[r2SCAN] CaSnO3 in R-3, Ir substituting for Sn, 1 in 8: net spin moment of the cell = 1 μB
[vdW-DF-cx] MoNbN2 in P-31m (remark: doubtful: it includes the strain energy of another functional's geometry): energy of mixing from MoN and NbN in the P63/mmc structure = -16.23 meV/atom